We ran r2SCAN on HfZrO4 in P-1 and found that its ρ is 7.92 g/cc, its energy relative to the most stable decomposition products is 0 meV per atom and its atomisation energy per atom is 7.67 eV/atom. We ran r²SCAN+rVV10 on Ag2FeGaS4 in I-4, No. 82 and found that its total magnetic moment per atom is 0.0 μ_B/atom. We ran r²SCAN+rVV10 on BaBeAlI7 in P1, No. 1 and found that its formation enthalpy is -1.1 eV/atom. When Na2Ca3CuSb3 in Amm2 is calculated with HSE06, the calculated direct gap Eg^dir is 1.22 eV and the ρ is 4.08 g/cc. We ran r2SCAN on Tl2HgSnSe4 in I-42m, No. 121 and found that its ρ is 7.47 g/cc, its energy relative to the most stable decomposition products is -9 meV per atom and its atomisation energy per atom is 2.69 eV/atom. In experiments on Tl2HgSnSe4 (I-42m), the density is 7.7871 g/cm³ (tetragonal, X-ray density). We ran HSE06 on Mg(BH4)2 in I-4m2, No. 119 and found that its calculated direct gap Eg^dir is 7.73 eV. When HgPSe2S in P-1, No. 2 is calculated with HSE06, the calculated bandgap energy is 2.0 eV. When NaCe2N3 in Immm, No. 71 is calculated with r2SCAN, the ρ is 6.13 g/cc, the energy relative to the most stable decomposition products is -73 meV per atom and the atomisation energy per atom is 5.21 eV/atom. When Na2PtSe2 in Cmc21, No. 36 is calculated with HSE06, the calculated direct gap Eg^dir is 2.42 eV. When CdGeO3 perovskite in Pnma, No. 62 is calculated with r2SCAN, the average lattice thermal conductivity κL at room temperature without isotope scattering (Boltzmann transport equation, r2SCAN) is 7.10 W/m·K and the four-phonon scattering fraction for heat-carrying modes at room temperature from the Boltzmann transport equation with r2SCAN is 7 %. We ran rev-vdW-DF2 on wolframite-type MgWO4 in P2/c and found that its ρ is 6.80 g/cc and its energy relative to the most stable decomposition products is -100 meV per atom. Measurements on MgWO4 (P2/c) find a density of 6.89 g/cm³. We ran r2SCAN on Ca2Cu6As5 in I4/mmm, No. 139 and found that its ρ is 6.25 g/cc, its energy relative to the most stable decomposition products is 23 meV per atom, its atomisation energy per atom is 3.65 eV/atom and its D(EF) is 0.22 per eV per atom.